DFT results

HgCd3SeTe3 in R3m | HSE06 hybrid DFT | me* 0.06 m_0
Ba3SrO8 in Imm2 | HSE06 hybrid DFT | me* 0.90 m_0
triclinic ordered Si₁.₇₅Ge₁.₂₅P₄ in P1, triclinic | WC (remark: doubtful) | me* 0.63 m_0
Cd3HgSSe2Te in Cm | HSE06 hybrid DFT | me* 0.09 m_0
hexagonal GaBNAs in P6̄m2, hexagonal | r2SCAN+rVV10 | me* 0.10 m_0
cubic Sr₂AgAs in Fm3̄m, cubic | HLE16 | me* 0.20 m_0
rhombohedral La₂GaFeO₆ in R3̄, rhombohedral | DFT (PBEsol) (remark: not the ground state; doubtful) | me* 3.15 m_0
tetragonal MgIn₂S₄ in I4̄2m, tetragonal | AM05 | me* 0.21 m_0
Zn3CdS2Se2 in Cm | rev-vdW-DF2 | me* 0.11 m_0
monoclinic ordered Cs₀.₅K₁.₅ZnSe₂ in Cm, monoclinic | EV93 | me* 0.29 m_0
tetragonal AgAuGa₂Se₄ in I4̄, tetragonal | r2SCAN+rVV10 (remark: doubtful: the gap is so narrow that the bands may be inverted) | me* 0.04 m_0
LaSc2O4I in P4/mmm | r2SCAN meta-GGA | me* 0.76 m_0
tetragonal KTlH₂Br₄ in I422, tetragonal | HSE06 hybrid DFT (remark: doubtful) | me* 0.46 m_0
LaBr2Cl in Cmcm | HISS | me* 1.77 m_0
trigonal SrV₂PdS₈ in P3̄, trigonal | LDA+U | me* 0.55 m_0
tetragonal Pb₂GaNbO₆ in I4/m, tetragonal | DFT-LDA | me* 0.27 m_0